Simulation summary

Crystal & Symmetry & Functional & r2SCAN resistivity of a square wire of width 8 nm at 300 K, including any spin-orbit correction [μΩ-cm] & τ$_{Drude}$ (300 K, r2SCAN, SOC-corrected where applicable) [fs] & Phonon-limited resistivity at 77 K from the Ziman formula (r2SCAN, including any spin-orbit correction) [μΩ-cm] & Unscreened plasma frequency ω$_p$ from the r²SCAN functional [eV] & Phonon-limited TCR at 300 K (r2SCAN, including any SOC correction) [% per K] & r2SCAN electrical resistivity anisotropy ratio (max/min, including any SOC correction) \\
\hline
hexagonal Al$_3$CuSi$_2$Y$_3$ & P-62m, hexagonal & r²SCAN & 49.0 & 11.1 & 4.17 & 3.50 & 0.385 & 1.62 \\